An In atom (bonded to 5 O and 1 H; to 6 O without the defect; 2.16 Å from the defect) at an O vacancy holding two H (charge +2; as one H on metal and a hydroxyl; the missing O was bonded to 3 In and 1 Zn; nearest metals Zn at 1.7 Å, In at 2.2 Å, In at 2.3 Å, In at 2.5 Å and Zn at 3.0 Å) in amorphous form of InGaZnO$_{4}$ was studied in LAK on r2SCAN geometries (remark: such values missed their lab check, which had only other elements; a learned potential made the glass), where its ¹¹⁵In nuclear quadrupole coupling constant (C_Q) equals -197 MHz.

An In atom (bonded to 5 O; to 6 O without the defect; 2.85 Å from the defect) at an O vacancy holding two H (charge +2; as one H on metal and a hydroxyl; the missing O was bonded to 4 In; nearest metals In at 2.1 Å, In at 2.5 Å, In at 2.8 Å, In at 2.9 Å and In at 3.5 Å) in amorphous In2O3 was studied in DFT-r2SCAN (remark: such values missed their lab check, which had only other elements; a learned potential made the glass), where its ¹¹⁵In nuclear quadrupole coupling constant (C_Q) equals 183 MHz and its quadrupolar asymmetry equals 0.53.

An In atom (with a share of the trapped electrons; neighbours O at 2.07, 2.21, 2.24 and 2.33 Å; nearest metal In at 2.84 Å; 2.47 Å from the defect) at interstitial H (charge -1; as a hydroxyl; nearest metals In at 2.4 Å, In at 2.5 Å, In at 2.8 Å, In at 2.9 Å and In at 2.9 Å) in amorphous In-Ga-Zn-O (In:Ga:Zn = 4:1:1) was studied in DFT-r2SCAN (remark: such values missed their lab check, which had only other elements; a learned potential made the glass; it may ionize in a larger cell; metals trap two of the electrons, and in HSE06 such forms are almost never as stable as charge +1; includes a lasting rearrangement of the glass), where its ¹¹⁵In nuclear quadrupole coupling constant (C_Q) equals -136 MHz and its quadrupolar asymmetry equals 0.86.

Within LAK on r2SCAN geometries, an In atom (bonded to 6 O at 2.18 to 2.26 Å) in amorphous In-Ga-Zn-O (In:Ga:Zn = 3:1:2) (non-defective cell, melt-quench realization 2) (remark: such values missed their lab check, which had only other elements; a learned potential made the glass) is found to have a ¹¹⁵In nuclear quadrupole coupling constant (C_Q) of 101 MHz.